Crystal, Symmetry, System, Functional, Remark, Result, experiment
Mg3PdIn, C2/m, -, DFT-PBEsol, -, calculated E_gap 0.00 eV, -
HfTa3SiGe, C2, -, DFT-r2SCAN, -, density of states N(E) averaged over approximately EF ± 0.4 eV 0.522 states/eV per atom; mixing enthalpy with respect to Fmm2 HfTa3Si2 and Fmm2 HfTa3Ge2 5.867 meV/atom, -
Fe2PtNi, I-4m2, "(100) surface, 7.3 Å film", TM, -, net magnetic moment μ 1.74 μB per atom, -
CaBi2O4, C2/m, "(001) surface, 18.3 Å film", PBEsol+D3(BJ), -, E_vac − E_VBM 5.60 eV, -
K2TlBr3, Immm, -, MACE-MPA-0 (machine-learned potential), -, lowest optical phonon frequency at Γ (imaginary shown as negative) 34.94 cm-1, -
BiTlF6, R-3, "Pb at the Bi position, substituted fraction x = 1/4", DFT-r2SCAN, -, total spin moment per cell 1 μ_B; largest local magnetic moment (spin contribution) 0.321 μ_B, -
Cs2BaCd2O4 (010) surface, C2/m, thickness t = 5.9 Å, rVV10, -, E_vac − E_CBM 2.23 eV, -
Ti2RhSi2 (100) surface, C2/m, thickness t = 8.6 Å, DFT-r2SCAN, -, density of states N(E) averaged over approximately EF ± 0.2 eV 0.639 states/eV per atom, -
ordered LaIn0.25Ga0.75 (11-20) surface, R-3m, thickness t = 8.0 Å, DFT-HSE06, doubtful: the cell's symmetry or starting geometry may have kept it from a lower structure, work function Φ 3.28 eV, -
TlNi3O6 (100) surface, C2/m, thickness t = 9.4 Å, DFT-r2SCAN, -, largest local magnetic moment (spin contribution) 0.929 μ_B, -
Bi2Te, P-3m1, "Sb at the Bi position (site 2 of 3), substituted fraction x = 1/24", r²SCAN+D3(BJ), -, lattice constant a 4.459 Å; lattice parameter c 18.25 Å; average bond length at the dopant site (6 nearest neighbors) 3.124 Å; change in average atomic volume -0.364 %, -
TiSn2PtS8, P2/m, "neutral H at an interstitial site, 24-atom supercell, elemental reference states", HSE06+D3(BJ), doubtful: it includes the strain energy of another functional's geometry, energy of formation 0.18 eV, -
Sr5Cu3, Fmmm, "Zn at the Cu position (8-fold site), substituted fraction x = 1/12", PET-OMat-S (machine-learned potential), -, energy of substitution -0.50 eV, -
KC2N5H4O6, P1, -, r²SCAN+D3(BJ), doubtful, orientationally averaged effective hole mass (harmonic average) 4.008 m0, -
ordered Cd0.75Hg0.25Se (010) surface, Pmn21, thickness t = 14.9 Å, DFT-HSE06, -, E_surf 0.22 J/m^2, -
MnRuIr4, P2/m, -, PET-OMat-S (machine-learned potential), -, S-wave velocity of the polycrystalline material 3.056 km/s; Debye temperature ΘD from the average sound velocity 416.1 K, -
Sc3Pd2In3, P-62m, "neutral vacancy on the Pd sublattice, supercell of 24 atoms", DFT-r2SCAN, -, mean outward NN displacement Δr around the defect -0.022 Å; max. displacement of host atoms 0.115 Å, -
HfTi2In, P4/mmm, "neutral Hf-on-In antisite, 32-atom cell", DFT-r2SCAN, -, mean outward NN displacement Δr around the defect -0.013 Å; max. displacement of host atoms 0.020 Å, -
ordered Ga0.2Al0.8N (100) surface, I-4, thickness t = 13.9 Å, TASK, -, E_vac − E_VBM 5.70 eV, -
ZnInAsSe, R3m, -, DFT-r2SCAN, -, V/N 25.8 Å³ per atom, -
BiCoO3 (001) surface, Pnma, thickness t = 10.6 Å, DFT (LDA), -, density of states N(E) averaged over approximately EF ± 0.2 eV 0.417 states/eV per atom, -
AuIn2, Fm-3m, "Ag substituting for In, 12.5% Ag", DFT-HSE06, -, density of states N(E) averaged over approximately EF ± 0.4 eV 0.330 states/eV per atom, -
MgScGa (001) surface, Pnma, thickness t = 12.5 Å, DFT-r2SCAN, -, average nearest-neighbor distance 2.764 Å; separation of the film's two opposite outermost atomic planes 11.60 Å; shortest interatomic distance 2.671 Å, -
LaYGe3 (001) surface, Cmcm, thickness t = 8.0 Å, HISS, -, work function Φ 3.61 eV, -
LiZnCl3, Cmc21, "freestanding sheet, 1 ML", rVV10, -, calculated E_gap 4.37 eV, -
InSbSeTe2, R-3m, "freestanding sheet, 1 ML", r²SCAN+D3(BJ), -, calculated Eg^dir 0.944 eV, -
Hf6CoIn2, P-62m, -, BEEF-vdW, -, V/N 21.0 Å³ per atom, -
SrYNi2Ge4, C2, "Ba at the Sr position, substituted fraction x = 1/4", optPBE-vdW, -, density of states N(E) averaged over approximately EF ± 0.4 eV 0.446 states/eV per atom, -
CsLiMgS2, C2/m, "neutral vacancy on the Cs sublattice, 30-atom supercell, elemental reference states", DFT-PBEsol, -, energy of formation 3.62 eV, -
InS, R-3m, "freestanding sheet, 1 ML", HSE06+D3, -, calculated E_gap 2.63 eV, "bulk InS (β, orthorhombic, Pnnm): band gap = 2.07 eV (indirect)"
MoCo6Al, P-6m2, -, DFT-r2SCAN, doubtful, density of states N(E) averaged over approximately EF ± 0.4 eV 0.890 states/eV per atom; spin polarization P close to the Fermi level -46.32 %; largest local magnetic moment (spin contribution) 1.321 μ_B, -
Ag2Sn3Se8, C2/m, "neutral vacancy on the Ag sublattice, 26-atom supercell, elemental reference states", DFT-HSE06, doubtful: it includes the strain energy of another functional's geometry, energy of formation 1.22 eV, -